First-principles data

Q: What does r²SCAN give for LuB3C [P4/mbm]?
A: The density is 7.94 g/cm³, the energy above competing phases is 223 meV/atom, the cohesive energy is 6.43 eV/atom and the states at Fermi level is 0.15 per eV per atom.

Task: estimate the r2SCAN+rVV10 result for MgAl2SiN4 [I-42m].
Answer: density 3.23 g/cm³, energy above competing phases 42 meV/atom and cohesive energy 5.68 eV/atom

Task: estimate the r²SCAN result for PbTi2SnW2O12 [Pc].
Answer: density 7.34 g/cm³, energy above competing phases 21 meV/atom and cohesive energy 6.09 eV/atom

Task: estimate the r2SCAN+U result for YCuO2 [R-3m].
Answer: density 4.99 g/cm³ and energy above competing phases 15 meV/atom

Q: What does r²SCAN give for Sr2Tl [P-62m]?
A: The density is 5.21 g/cm³, the energy above competing phases is 17 meV/atom, the cohesive energy is 2.28 eV/atom and the states at Fermi level is 0.43 per eV per atom.

Q: What does r²SCAN give for MoAlP [I4mm]?
A: The density is 6.15 g/cm³, the cohesive energy is 4.72 eV/atom and the states at Fermi level is 0.082 per eV per atom.

Q: What does r²SCAN give for YAg3S3 [R-3]?
A: The density is 5.62 g/cm³, the energy above competing phases is 31 meV/atom and the cohesive energy is 4.00 eV/atom.

Q: What does HSE06 give for LiCa5Mg9P9S [P3m1]?
A: The density is 2.30 g/cm³ and the energy above competing phases is 9 meV/atom.

Task: estimate the optB86b-vdW result for YSbTe4 [P4/nmm].
Answer: density 6.74 g/cm³, energy above competing phases 37 meV/atom and states at Fermi level 0.29 per eV per atom

Task: estimate the r2SCAN+rVV10 result for K2Ba4Zn5Sn29 [R3m].
Answer: density 5.62 g/cm³, energy above competing phases 21 meV/atom and cohesive energy 3.27 eV/atom

Q: What does r²SCAN give for LuW2C3 [P63/mmc]?
A: The density is 14.17 g/cm³, the energy above competing phases is 77 meV/atom, the cohesive energy is 7.45 eV/atom and the states at Fermi level is 0.38 per eV per atom.

Task: estimate the r2SCAN+rVV10 result for MgBe2Si2 [P-3m1].
Answer: density 2.16 g/cm³, energy above competing phases 278 meV/atom, cohesive energy 3.63 eV/atom and states at Fermi level 0.19 per eV per atom

Task: estimate the PBEsol result for SrCaGe3 [Pnma].
Answer: density 4.82 g/cm³, energy above competing phases 98 meV/atom and states at Fermi level 0.43 per eV per atom

Task: estimate the PBEsol result for Pd8SiS [P-4].
Answer: density 10.48 g/cm³, energy above competing phases 29 meV/atom and states at Fermi level 0.54 per eV per atom

Q: What does r²SCAN give for HfPd2Ag3 [P4/nmm]?
A: The density is 11.81 g/cm³, the energy above competing phases is 40 meV/atom, the cohesive energy is 4.25 eV/atom and the states at Fermi level is 0.35 per eV per atom.

Q: What does r2SCAN+rVV10 give for Ru2NbIn [Fm-3m]?
A: The density is 10.77 g/cm³, the energy above competing phases is -109 meV/atom and the cohesive energy is 6.08 eV/atom.

Task: estimate the r2SCAN+U+rVV10 result for LuCuO3 [Pbcm].
Answer: density 8.32 g/cm³ and energy above competing phases 57 meV/atom

Q: What does r²SCAN give for Na2TlW2Mo2O12 [Cm]?
A: The density is 5.97 g/cm³, the energy above competing phases is 102 meV/atom and the cohesive energy is 5.51 eV/atom.

Q: What does optB86b-vdW give for Mo2SiSe2S4 [P3m1]?
A: The density is 4.96 g/cm³ and the energy above competing phases is 28 meV/atom.

Task: estimate the r²SCAN result for Fe4CoRh [P3m1].
Answer: density 8.76 g/cm³, energy above competing phases 20 meV/atom, cohesive energy 4.97 eV/atom and states at Fermi level 0.30 per eV per atom

Q: What does r²SCAN give for KSr3Ta4O12 [Im-3]?
A: The density is 7.78 g/cm³, the energy above competing phases is 27 meV/atom, the cohesive energy is 6.72 eV/atom and the states at Fermi level is 0.19 per eV per atom.

Q: What does r²SCAN give for InGa2AlBi2Sb2 [Fmm2]?
A: The density is 6.10 g/cm³, the energy above competing phases is 28 meV/atom, the cohesive energy is 2.78 eV/atom and the states at Fermi level is 0.01 per eV per atom.

Task: estimate the r²SCAN result for Fe2CoPt [Fm-3m].
Answer: density 11.70 g/cm³, energy above competing phases 110 meV/atom, cohesive energy 5.10 eV/atom and states at Fermi level 1.02 per eV per atom

Q: What does r²SCAN give for AgGeSbSe3 [Cc]?
A: The density is 5.82 g/cm³ and the cohesive energy is 3.03 eV/atom.